| Compound | Symmetry | Method | K0 [GPa] |
|---|---|---|---|
| PtAgCu2 | P2/m | SevenNet-0 (machine-learned potential) | 148 |
| NaLaCu10 | P6/mmm | PET-OMat-S (machine-learned potential) | 92 |
| CdMgTe2 | P3m1 | PET-OMat-S (machine-learned potential) | 35 |
| Sc2Se3 | R-3m | PBE+D3(BJ) | 39 |